Calculated properties

According to r²SCAN, B1 scandium monosulfide has a bulk modulus B of 107 GPa.
According to MACE-MPA-0 (machine-learned potential), SnZrSiGeO$_{7}$ (P1, No. 1) has a bulk modulus B of 98 GPa.
According to HSE06, K$_{2}$MgZrS$_{4}$ (P2/m, No. 10) has an E$_{f}$ of -1.6 eV per atom.
According to AM05, NiAs-type magnesium telluride (P6$_{3}$/mmc, No. 194) (remark: without LO-TO splitting) has a highest Γ-point phonon frequency of 304 cm^-1.